Simulation summary

We ran r²SCAN+U on Ba3Fe2ZrO8 [P-3m1] and found that its shear modulus is 47.9 GPa, its elastic modulus (E) is 124 GPa, its Poisson ratio (ν) is 0.29, its density ρ is 5.50 g/cm^3, its bulk modulus B is 99.9 GPa and its universal elastic anisotropy index is 0.50. When La4As3O4 [Amm2, #38] is calculated with r²SCAN, the shear modulus is 38.1 GPa, the elastic modulus (E) is 97.4 GPa, the Poisson ratio (ν) is 0.28, the density ρ is 5.95 g/cm^3, the bulk modulus B is 72.2 GPa and the universal elastic anisotropy index is 0.44. When In7HfMg4 [P-3m1, #164] is calculated with r²SCAN, the shear modulus is 18.9 GPa, the elastic modulus (E) is 50.9 GPa, the Poisson ratio (ν) is 0.34, the density ρ is 6.40 g/cm^3, the bulk modulus B is 54.2 GPa and the universal elastic anisotropy index is 0.29. We ran r²SCAN on Li2Pb2CuB4O10 [C2/c] and found that its shear modulus is 32.8 GPa, its elastic modulus (E) is 83.7 GPa, its Poisson ratio (ν) is 0.28, its density ρ is 5.03 g/cm^3, its bulk modulus B is 58.0 GPa and its universal elastic anisotropy index is 2.1. We ran r²SCAN on ZnSr2Ba [I4/mmm, #139] and found that its shear modulus is 10.4 GPa, its elastic modulus (E) is 25.4 GPa, its Poisson ratio (ν) is 0.22, its density ρ is 3.54 g/cm^3, its bulk modulus B is 15.3 GPa and its universal elastic anisotropy index is 0.28. In the lab, CoAsS (Pca21) shows a density of 6.33 g/cm³. We ran r²SCAN on CoAsS [Pmn21, #31] and found that its shear modulus is 110 GPa, its elastic modulus (E) is 262 GPa, its Poisson ratio (ν) is 0.19, its density ρ is 6.25 g/cm^3, its bulk modulus B is 141 GPa and its universal elastic anisotropy index is 0.29. We ran r²SCAN on Al8Cu4Ca [I4/mmm, #139] and found that its shear modulus is 74.2 GPa, its elastic modulus (E) is 180 GPa, its Poisson ratio (ν) is 0.21, its density ρ is 4.32 g/cm^3, its bulk modulus B is 105 GPa and its universal elastic anisotropy index is 0.01. When BiLa2O5 [C2, #5] is calculated with r²SCAN, the shear modulus is 35.0 GPa, the elastic modulus (E) is 93.4 GPa, the Poisson ratio (ν) is 0.33, the density ρ is 6.95 g/cm^3, the bulk modulus B is 91.6 GPa and the universal elastic anisotropy index is 2.3. We ran r²SCAN on Fe2MnGa [F-43m] and found that its shear modulus is 61.4 GPa, its elastic modulus (E) is 162 GPa, its Poisson ratio (ν) is 0.32, its density ρ is 7.82 g/cm^3, its bulk modulus B is 153 GPa and its universal elastic anisotropy index is 4.2. When ZnLi2GeO4 [Pc, #7] is calculated with r²SCAN, the shear modulus is 45.3 GPa, the elastic modulus (E) is 117 GPa, the Poisson ratio (ν) is 0.29, the density ρ is 4.16 g/cm^3, the bulk modulus B is 90.4 GPa and the universal elastic anisotropy index is 0.08. When Ti18Mn3BaO38 [P-1, #2] is calculated with r²SCAN+U, the shear modulus is 84.1 GPa, the elastic modulus (E) is 218 GPa, the Poisson ratio (ν) is 0.30, the density ρ is 4.46 g/cm^3, the bulk modulus B is 177 GPa and the universal elastic anisotropy index is 0.11. We ran r²SCAN on CaSn4 [Cmcm] and found that its shear modulus is 14.8 GPa, its elastic modulus (E) is 40.2 GPa, its Poisson ratio (ν) is 0.36, its density ρ is 6.22 g/cm^3, its bulk modulus B is 46.3 GPa and its universal elastic anisotropy index is 0.61. When CoAgF6 [P-1, #2] is calculated with r²SCAN+U+rVV10, the shear modulus is 20.8 GPa, the elastic modulus (E) is 52.7 GPa, the Poisson ratio (ν) is 0.27, the density ρ is 4.65 g/cm^3, the bulk modulus B is 35.1 GPa and the universal elastic anisotropy index is 4.9. When IrLaGe2 [Cmcm, #63] is calculated with r²SCAN, the shear modulus is 43.4 GPa, the elastic modulus (E) is 115 GPa, the Poisson ratio (ν) is 0.33, the density ρ is 9.48 g/cm^3, the bulk modulus B is 112 GPa and the universal elastic anisotropy index is 0.25. We ran r²SCAN on Sn3Sr4O10 [I4/mmm, #139] and found that its shear modulus is 86.9 GPa, its elastic modulus (E) is 218 GPa, its Poisson ratio (ν) is 0.25, its density ρ is 6.06 g/cm^3, its bulk modulus B is 147 GPa and its universal elastic anisotropy index is 0.07. When Cs2C2O4 [P21/c, #14] is calculated with r²SCAN, the shear modulus is 9.4 GPa, the elastic modulus (E) is 24.8 GPa, the Poisson ratio (ν) is 0.32, the density ρ is 3.79 g/cm^3, the bulk modulus B is 23.5 GPa and the universal elastic anisotropy index is 0.21. When CuRuNiTa [Pmmm, #47] is calculated with r²SCAN, the shear modulus is 107 GPa, the elastic modulus (E) is 280 GPa, the Poisson ratio (ν) is 0.31, the density ρ is 12.7 g/cm^3, the bulk modulus B is 240 GPa and the universal elastic anisotropy index is 0.87. When Al3Hf2C4 [P63/mmc, #194] is calculated with r²SCAN, the shear modulus is 169 GPa, the elastic modulus (E) is 398 GPa, the Poisson ratio (ν) is 0.18, the density ρ is 7.65 g/cm^3, the bulk modulus B is 206 GPa and the universal elastic anisotropy index is 0.04. When CaCo2Si2 [I4/mmm] is calculated with r²SCAN, the shear modulus is 90.4 GPa, the elastic modulus (E) is 217 GPa, the Poisson ratio (ν) is 0.20, the density ρ is 4.81 g/cm^3, the bulk modulus B is 117 GPa and the universal elastic anisotropy index is 0.25. We ran r²SCAN on Zr2BS [P63/mmc] and found that its shear modulus is 108 GPa, its elastic modulus (E) is 260 GPa, its Poisson ratio (ν) is 0.21, its density ρ is 5.65 g/cm^3, its bulk modulus B is 148 GPa and its universal elastic anisotropy index is 0.04. We ran r²SCAN on Ti4Co7Si6 [Im-3m] and found that its shear modulus is 131 GPa, its elastic modulus (E) is 325 GPa, its Poisson ratio (ν) is 0.24, its density ρ is 6.25 g/cm^3, its bulk modulus B is 207 GPa and its universal elastic anisotropy index is 0.09. In experiments on LaBO3 (high-temperature monoclinic, P21/m), the density is 5.06 g/cm³ (directly measured density). When aragonite-type LaBO3 is calculated with r²SCAN, the shear modulus is 51.7 GPa, the elastic modulus (E) is 135 GPa, the Poisson ratio (ν) is 0.30, the density ρ is 5.30 g/cm^3, the bulk modulus B is 109 GPa and the universal elastic anisotropy index is 0.69. We ran r²SCAN on Zr5Sc3 [Pmm2, #25] and found that its shear modulus is 41.9 GPa, its elastic modulus (E) is 107 GPa, its Poisson ratio (ν) is 0.27, its density ρ is 5.14 g/cm^3, its bulk modulus B is 78.2 GPa and its universal elastic anisotropy index is 0.06. When SnPt3Sc4 [R-3m, #166] is calculated with r²SCAN, the shear modulus is 29.9 GPa, the elastic modulus (E) is 83.3 GPa, the Poisson ratio (ν) is 0.39, the density ρ is 9.75 g/cm^3, the bulk modulus B is 127 GPa and the universal elastic anisotropy index is 0.45. When CdCu2GeTe2Se2 [C2, #5] is calculated with r²SCAN+rVV10, the shear modulus is 23.3 GPa, the elastic modulus (E) is 62.0 GPa, the Poisson ratio (ν) is 0.33, the density ρ is 5.93 g/cm^3, the bulk modulus B is 60.3 GPa and the universal elastic anisotropy index is 0.90. We ran r²SCAN on Al2GaIr2NiTi3 [Amm2, #38] and found that its shear modulus is 95.6 GPa, its elastic modulus (E) is 245 GPa, its Poisson ratio (ν) is 0.28, its density ρ is 8.95 g/cm^3, its bulk modulus B is 185 GPa and its universal elastic anisotropy index is 0.07. When CuMg4La [P-62m, #189] is calculated with r²SCAN, the shear modulus is 19.3 GPa, the elastic modulus (E) is 50.8 GPa, the Poisson ratio (ν) is 0.31, the density ρ is 3.57 g/cm^3, the bulk modulus B is 45.2 GPa and the universal elastic anisotropy index is 3.1. When Pt4PdCoFe2 [P4mm, #99] is calculated with r²SCAN, the shear modulus is 85.7 GPa, the elastic modulus (E) is 228 GPa, the Poisson ratio (ν) is 0.33, the density ρ is 15.6 g/cm^3, the bulk modulus B is 221 GPa and the universal elastic anisotropy index is 0.90. We ran r²SCAN on Sc3YP3 [P213, #198] and found that its shear modulus is 41.2 GPa, its elastic modulus (E) is 108 GPa, its Poisson ratio (ν) is 0.31, its density ρ is 3.97 g/cm^3, its bulk modulus B is 97.6 GPa and its universal elastic anisotropy index is 0.43. We ran r²SCAN on CoTa3S6 [P6322] and found that its shear modulus is 66.1 GPa, its elastic modulus (E) is 160 GPa, its Poisson ratio (ν) is 0.21, its density ρ is 7.60 g/cm^3, its bulk modulus B is 86.9 GPa and its universal elastic anisotropy index is 0.42. We ran r²SCAN on Ta4Ru [I4/m] and found that its shear modulus is 82.4 GPa, its elastic modulus (E) is 221 GPa, its Poisson ratio (ν) is 0.34, its density ρ is 16.1 g/cm^3, its bulk modulus B is 230 GPa and its universal elastic anisotropy index is 0.04. We ran r²SCAN+rVV10 on Co2SeS [P2] and found that its shear modulus is 23.7 GPa, its elastic modulus (E) is 54.7 GPa, its Poisson ratio (ν) is 0.15, its density ρ is 5.42 g/cm^3, its bulk modulus B is 23.0 GPa and its universal elastic anisotropy index is 1.8.